Simulation summary

| Crystal | Symmetry | System | Method | Remark | Volume per atom [Å^3/atom] |
|---|---|---|---|---|---|
| Al<sub>2</sub>AsB<sub>2</sub>N<sub>3</sub> | No. 187 | - | rev-vdW-DF2 | - | 13.7 |
| Mo<sub>2</sub>Si<sub>6</sub>W | No. 21 | - | PBE | - | 13.6 |
| CdMnTe<sub>2</sub> | No. 160 | uniaxial [11-20] strain of -2.25% | PBE | not the ground state | 33.8 |
| HfMoCN | Pm | +1% biaxial strain in the (001) plane | PBEsol | - | 11.8 |